DFT results

1. CuBiOTe (P4/nmm), neutral Cu-on-Te antisite, 32-atom cell, from the pure elements: r2SCAN (remark: doubtful: it includes the strain energy of another functional's geometry) defect formation enthalpy ΔH_f 2.6 eV
2. AlGa3As4 (Cm), (010) surface, 9.9 Å film: LDA nearest-neighbor distance averaged over all atoms 2.418 Å, slab thickness between the outermost nuclei 8.356 Å, separation of the closest pair of atoms 2.386 Å
3. rhombohedral GeBiSbTe₄ (R3m, #160), isolated sheet, 1L: optB88-vdW (remark: doubtful: it includes the strain energy of another functional's geometry) formation energy from the elements -0.1 eV per atom
4. tetragonal Li₄SO (P4/mmm, #123): PBE (remark: doubtful: the cell and its end members may not have kept one structure) alloy formation enthalpy from the Fm3̄m parent compounds Li₂O and Li₂S 120.8 meV per atom
5. orthorhombic ordered Hf₀.₂₅Ti₀.₇₅Si₂ (C222, #21): r2SCAN electronic DOS in a window of about ±0.4 eV centered on the Fermi energy 0.338 states/eV per atom
6. ferroelectric orthorhombic zirconium dioxide, fluorine dopant on an oxygen site (F_{O}) (3-fold site), on 1 of 16 sublattice sites: SevenNet-0 (machine-learned potential) substitution energy E_sub 0.1 eV
7. trigonal GeSi₄C₄Sn (P3m1, #156): LDA electronic DOS in a window of about ±0.4 eV centered on the Fermi energy 0.122 states/eV per atom
8. Ga2Al2P3As (Cm), (010) surface, 9.8 Å film: LDA ionization potential (IP) 5.6 eV